Calculated properties

formula; symmetry; case; method; remark; result
gaseous [ZnMe(OEt)]2; -; -; PBE0-D3(BJ); -; "distance from the central Zn to the ligand C atom 1.931 angstrom; distance from the central Zn to the ligand O atom 1.944 angstrom; intrinsic atomic orbital charge on the central Zn 1.33 e; QTAIM charge on the central Zn 1.06 e; intramolecular distance between the two central atoms 2.967 angstrom"
the gas-phase reaction Sn(iPr)(NMe2)3 + NH3 → Sn(NH2)(NMe2)3 + C3H8; -; -; PBE0-D3(BJ); -; "imaginary frequency of the transition state (absolute value) 1467 cm-1; N···H separation in the TS structure for the bond undergoing scission 1.238 angstrom; Sn···C separation in the TS structure for the bond undergoing scission 2.614 angstrom; forming C-H bond length in the transition state 1.462 angstrom; forming Sn-N bond length in the transition state 2.198 angstrom"
freestanding HfO2 membrane with (001) faces and 6 cation layers, derived from the tetragonal P42/nmc polymorph; -; both surfaces with 1 × (2 F in place of one O) per 25 Å² cell each, indexed to a 3.6 Å × 3.6 Å × 5.2 Å cell; r²SCAN+rVV10; "not checked against measurements; the film left that phase as it relaxed, and what it became depends on the search"; "surface excess energy per unit area, averaged over the top and bottom surfaces and referenced to the crystal and free HF and H2O at 0 K -0.105 J m-2; E_rel w.r.t. bulk monoclinic P21/c, HF(g) and H2O(g) at 0 K 100.1 meV per cation; reaction energy ΔEr of the pristine film with HF, releasing H2O, per O replaced by 2 F (negative if favourable) -2.982 eV; absolute vacuum-level difference between the two surfaces 0.00 eV"
gas-phase ligand exchange SiH3N(CH3)2 + SiH3N(CH3)2 → SiH2(N(CH3)2)2 + SiH4; -; -; r²SCAN-D4//ωB97X-D3(BJ); not checked against measurements; 298 K reaction enthalpy -26.9 kJ/mol
Al(CH3CH(CH2)CH3)Cl2 adsorbed on Al/Co-terminated CoAl(110); -; -; rev-vdW-DF2; some starts fell apart, so it may be short-lived; "change in zero-point energy upon adsorption -0.06 eV; total net Bader charge summed over the adsorbate atoms -0.08 e; Δφ on adsorption at 0.91 nm² per adsorbate 0.02 eV; highest harmonic vibrational frequency of the adsorbate 2995 cm-1"
amorphous indium gallium zinc oxide with an atomic ratio of In:Ga:Zn = 4:1:1; -; In atom (bonded to 5 O at 2.04 to 2.33 Å), defect-free quenched configuration #4; r²SCAN with semicore states; "such values missed their lab check, which had only other elements; a learned potential made the glass"; C_Q (e²qQ/h) of ¹¹⁵In -324 MHz
nickel monosilicide; Pnma; interstitial silver (Ag_i) diffusion, lattice parameters b < a < c; RPBE on r²SCAN geometries; not checked against measurements; "activation energy for migration in the [010] direction 2.05 eV; activation energy for migration within the (100) plane 2.22 eV; activation energy for migration in three dimensions 2.32 eV; dissolution energy of Ag at the rate-limiting saddle point (reference: bulk silver) 4.65 eV"
the gas-phase ion-pair formation e⁻ + HfF4(NHMe2) → HfF3(NHMe2)⁺ + F⁻ + e⁻; -; -; PBE0-D3(BJ)//ωB97X-D3(BJ); not checked against measurements; thermodynamic threshold (T = 0 K) 9.11 eV
aluminum nitride; P63mc; ordered alloy formed by replacing 1 out of every 8 N atoms with Sb, WZ structure, P3m1 Al8N7Sb cell, charge state q = 0, tension ∥ [0001], other σij = 0; r2SCAN; -; "transverse strain along [2-1-10] at 1% tensile strain -0.2 %; transverse strain along [2-1-10] at 2.5% tensile strain -0.4 %; transverse strain along [2-1-10] at 5% tensile strain -0.8 %; transverse strain along [2-1-10] at 7.5% tensile strain -1.2 %; transverse strain along [2-1-10] at 8.8% tensile strain -1.3 %; transverse strain along [2-1-10] at 9.4% tensile strain -1.4 %"
H/Si(110) (H-capped everywhere but the reacting site); -; cell's unreacted Si-H bonds (9, held in place) around the step SiH3CH3(g) → SiH2CH3* + H* (at two bonded surface atoms (bare Si and bare Si)), in-plane cell area of 1.3 nm²; PBEsol Born charges; "not checked against measurements; rough, from few k-points"; total IR intensity of their stretching modes before the reaction step (electric field normal to the surface) 68 km/mol
wurtzite Al0.67Sc0.33N with charge-compensating vacancies on 2.08% of cation sites and 2.08% of N sites; -; fully relaxed, one Al31Sc16N47 SQS, uniform switching through the layered hexagonal (P6_3/mmc) structure; PBEsol; not checked against measurements; "barrier height for polarization switching 31.0 meV per formula unit; ΔE between final and initial polarization states, E_final − E_initial, with dopants kept on their original sites -4.1 meV per formula unit"
reaction Al(CH3)3* → Al(CH3)2* + CH3* on Al/Ni-terminated NiAl(110) precovered with 1.8 (Cp) per nm²; -; in-plane cell area 1.64 nm²; optB88-vdW//rev-vdW-DF2; the same calculation in rev-vdW-DF2 missed its lab check on clean surfaces' barriers; "activation barrier relative to the adsorbed reactant 0.47 eV; ETS − E(gas-phase reactant) -0.66 eV"
RuO3_ads on ruthenium (0001); -; -; detailed balance with unit sticking on rev-vdW-DF2; this method missed its lab check on binding energies; "desorption rate constant at 200 °C, log10(k/s⁻¹) -33.4; desorption rate constant at 300 °C, log10(k/s⁻¹) -24.4; desorption rate constant at 400 °C, log10(k/s⁻¹) -18.1"
the reaction SiCl2OCH3* → SiClOCH3* + Cl* on Si-terminated TaSi2(10-12); -; -; RPBE//rev-vdW-DF2; not checked against measurements; reaction energy at infinite separation of the adsorbed species 0.33 eV
pseudomorphic Zn on Pd(110); -; 1 monolayer; r²SCAN+rVV10; "the program warned about an electronic state; the slab's magnetism may be an artefact"; "work function (WF) 4.31 eV; shortest interfacial bond length to substrate Pd 2.51 angstrom; Bader charge per atom in the first layer 0.39 e; layer-resolved Hirshfeld spin moment per atom of the top layer, absolute value 0.01 μB"
adsorption system SiOC(CH3)(CHC(CH3)(O)) on nickel (111); -; -; RPBE//rev-vdW-DF2; the same calculation in rev-vdW-DF2 missed its lab check; formation energy (gas-phase reference states: CH4, H2O, SiH4, H2) 6.07 eV
Br-adsorbed Cu(111) (θ = 4.6 Br/nm², initially adsorbate-free surface); -; removal of one surface atom as CuBr(g), surface area of 0.66 nm² per cell; r²SCAN+rVV10; "not checked against measurements; an upper bound"; energy of removal at the most favourable site found, using surface ligands where any are needed 4.85 eV
β-silicon nitride; -; vacancy–silicon complex (V_N–Si_N), charge +1, spin 1/2, on the N site with 3 Si at a mean 1.73 Å and the N site with 3 Si at a mean 1.74 Å, about C1 symmetry, nucleus: Si with 3 N at 1.73 to 1.74 Å, 3.02 Å from the atom with the most spin; HSE06; -; "spin-up minus spin-down electron count in the atom's Voronoi cell 0.205 electrons; s-orbital spin population in the atom's PAW sphere 0.033 electrons; p contribution to the site's PAW-sphere spin magnetisation 0.068 electrons; d-projected spin magnetization within the atom's PAW sphere 0.010 electrons"
ZnF adsorbed on W(110); -; -; RPBE//rev-vdW-DF2; "the same calculation in rev-vdW-DF2 missed its lab check; some starts fell apart, so it may be short-lived"; reaction energy of formation from solid zinc, gaseous HF and gaseous H2 -1.07 eV
aqueous cleavage of the Si-O bond of SiF3-OSi(CH3)3 (a cluster model of a silylated oxide or low-k film) by HF with H3O⁺; -; 3 extra explicit H2O, [preassociated etchant] = 1 M, associative mechanism; ωB97M-V/SMD//B3LYP-D4; this method missed its lab check; "activation free energy at 25 °C (largest rise from the reactants or any earlier minimum) 53.8 kJ/mol; log₁₀(k_TST/s⁻¹) per bond (25 °C, [preassociated etchant] = 1 M) 3.4"
Sc:ZrO2, monoclinic P21/c, with Sc on 6.25% of cation sites, compensating V_O on 1.56% and uncompensated V_O on 1.56% of O sites; -; 0 GPa, Zr30Sc2O62 quasirandom supercell, single configuration; r²SCAN+rVV10; -; "density (ρ) 5.670 g/cm³; ω_eff of the polar phonons 352 cm-1"
a-InGaZnO4, surface OH number density = 6.9 per nm²; -; etch step *Ga + *OH + HF(g) + NH3(g) → *Ga-F + H2O(g) + NH3(g) (HF turning OH into H2O, with NH3 as the proton's relay, with its F going to Ga), surface area of 1.16 nm² per cell; ωB97M-V//r²SCAN+rVV10; "not checked against measurements; one patch of a glass that a learned potential made; the product is barely a minimum; the surface is metastable, as it has a lower form"; "energy of the adsorbed products relative to the separated reactants, before desorption -1.60 eV; co-desorption energy of the two gaseous products 1.26 eV"
zincite (zinc oxide); -; interstitial silicon (Si_i) diffusion, path: the lowest for long-range travel within one plane, charge +4; PBEsol; "a rival form or path lies close; not checked against measurements"; "migration volume ΔVm = ∂Em/∂P 11.7 Å³; strain derivative of the migration barrier for biaxial strain in the (001) plane (tensile positive) -42 meV/%; (∂Em/∂ε)_min over orientations, uniaxial stress along [100], tension positive -55 meV/%; (∂Em/∂ε)_max over orientations, uniaxial stress along [100], tension positive 12 meV/%"
4H-silicon carbide; P63mc; cobalt interstitial, spin-polarized, total moment 2 μB at charge state +1 and 1 μB at charge state 0, not the lowest-energy structure but a metastable one at charge state 0; HSE06; "one charge is never the lowest (negative U); a lower electronic state was found; the carrier changes its orbital on the way; one vibration describes it poorly; such barriers missed their lab check, and real ones can be far lower"; "Eb,n (classical, CC diagram, q = +1 before capture) 0.05 eV; Marcus activation energy for electron capture by the defect in charge state +1 0.02 eV; classical hole capture barrier at charge 0 from the configuration coordinate diagram 2.50 eV; non-radiative hole-capture barrier by Marcus theory, starting from charge state 0 0.49 eV"